DFT results

[GGA-PBEsol] silver vanadium niobium oxide Ag2VNbO6 (space group Fm-3m, cubic): hole mass (harmonic mean over directions) = 1.558 m_e
[BLYP] zirconium oxide ZrO2 (space group P42/nmc, tetragonal), at 8 GPa (remark: doubtful): hole mass (harmonic mean over directions) = 1.237 m_e
[r²SCAN] BaLuPI2 (space group P-6m2, hexagonal), at 6 GPa: hole mass (harmonic mean over directions) = 0.254 m_e
[rev-vdW-DF2] W2SSe3 (space group P3m1, trigonal), -1.2% biaxial strain in the (0001) plane: hole mass (harmonic mean over directions) = 0.936 m_e, energy relative to the unstrained cell = 4.565 meV/atom, mean in-plane stress, positive in tension = -3.025 GPa
[SCAN] mercury zinc sulfide HgZn2S3 (space group P3m1, trigonal): hole mass (harmonic mean over directions) = 0.412 m_e
[GGA-PBE] lanthanum zirconium oxide La2Zr2O7 (space group Fd-3m, cubic), +1.5% uniaxial strain along [001] (remark: doubtful): hole mass (harmonic mean over directions) = 0.819 m_e
[GGA-PBEsol] Cd5LiO3F5 (space group R3m, rhombohedral), +1% biaxial strain in the (0001) plane (remark: doubtful): hole mass (harmonic mean over directions) = 1.743 m_e
[PBE+D3(BJ)] W4S5Se3 (space group P3m1, trigonal), -3% biaxial strain in the (0001) plane, other dimensions held: hole mass (harmonic mean over directions) = 1.205 m_e, energy relative to the unstrained cell = 30.82 meV/atom, mean in-plane stress, positive in tension = -9.499 GPa
[WC] cotunnite (PbCl2): hole mass (harmonic mean over directions) = 1.648 m_e
[AM05] CsLiCrO4 (space group F-43m) (remark: doubtful): hole mass (harmonic mean over directions) = 2.931 m_e
[PBE+U] hafnium titanium oxide HfTi3O8 (space group Cmmm, orthorhombic): hole mass (harmonic mean over directions) = 2.266 m_e
[GFN1-xTB (tight binding)] GeSi5N8 (space group Pm), -3% biaxial strain in the (001) plane: hole mass (harmonic mean over directions) = 2.006 m_e, energy relative to the unstrained cell = 21.59 meV/atom, mean in-plane stress, positive in tension = -10.19 GPa